First-principles data

HSE06-D3(BJ)//r2SCAN+rVV10 predicts that trimethylindium adsorbed on a full inhibitor layer of aniline (bound by aniline + OH* → C6H6N* + H2O; 4.2 per nm²), less one molecule per cell, on amorphous HfO2 with 6.7 OH per nm² (1.19 nm² cell) (remark: not checked against measurements; one patch of a glass that a learned potential made) has a molecular adsorption energy (negative if bound) of -0.83 eV.